When the H_i–La_Zr pair in ordered Hf0.5Zr0.5O2 (Pc) (polar orthorhombic phase, Hf and Zr in alternate (001) planes, charge -1, spin 1/2, about C1 symmetry, nucleus: Zr with 7 O at 2.12 to 2.38 Å and 1 H at 2.43 Å, with the most spin) is calculated with DD-PBE0 on HSE06 geometries (remark: this charge is never the stable one), the net spin on the atom (in its Voronoi cell) is 0.429 electrons.
When a Pt_Si center in 3C-SiC (F-43m) (3C polytype, charge -1, spin 3/2, about Td symmetry, nucleus: C with 4 Si at 1.89 Å, 5.66 Å from the atom with the most spin, mean of 12 alike) is calculated with r²SCAN on HSE06 geometries, the net spin on the atom (in its Voronoi cell) is 0.001 electrons.
When Sn on Hf's site next to Y on Hf's site in monoclinic HfO2 (P21/c) (charge 0, spin 1/2, about C1 symmetry, nucleus: Sn with 6 O at 2.00 to 2.13 Å, part of the defect, 2.71 Å from the atom with the most spin) is calculated with PBEsol on HSE06 geometries, the net spin on the atom (in its Voronoi cell) is -0.004 electrons.
We ran r²SCAN on HSE06 geometries on the F_i–S_O pair in low quartz (SiO2) (charge 0, spin 1/2, about C1 symmetry, nucleus: Si with 3 O at 1.60 to 1.61 Å and 1 S at 2.09 Å, 2.09 Å from the atom with the most spin) and found that its net spin on the atom (in its Voronoi cell) is 0.005 electrons.